DFT results

formula  system  method  remark  result
clean Cu(111)  ordered monolayer of the thiol C10H5F17S (R-SH → RS* + ½ H2, R = 1H,1H,2H,2H-perfluorodecyl), 2.6 × 10¹⁴ molecules/cm², 1 per cell  r2SCAN+rVV10 on rev-vdW-DF2 geometries  this kind of calculation missed its lab check; without the metal adatoms that real thiolates bind; such changes were mostly too negative  work function shift relative to the uncoated surface -0.22 eV
hydroxylated α-Al2O3(0001), with 15.3 bridging OH per nm²  ordered monolayer of the silanetriol C12H25F3O3Si (O-H* + R-Si(OH)3 → O-Si(OH)2R* + H2O, R = 12,12,12-trifluorododecyl), 3.41 molecules per nm², 2 per cell  BEEF-vdW on rev-vdW-DF2 geometries  this kind of calculation missed its lab check; such changes were mostly too negative; the silanes aren't cross-linked  ΔWF upon coating (vacuum-level offset, band bending not included) 2.71 eV